Computed values

Task: estimate the vdW-DF2 result for kesterite-type copper zinc germanium sulfide.
Answer: volume 21.0 Å³ per atom

Q: What does optB88-vdW give for C14 Fe2Ta?
A: The volume is 12.7 Å³ per atom.